At the DFT (r2SCAN) level, YbOs₂Si₂ (I4/mmm) shows a D(E_F) of 1.11 per eV per atom.

At the r2SCAN+rVV10 level, Cu₂Sb₂Se₅ (C2/m) shows a D(E_F) of 0.53 per eV per atom.

At the DFT (r2SCAN) level, Sr₈Al₇ (P2₁3) shows a D(E_F) of 0.18 per eV per atom.

According to DFT (r2SCAN), Ta₃VRu₄ (Pmmm) has a D(E_F) of 0.66 per eV per atom.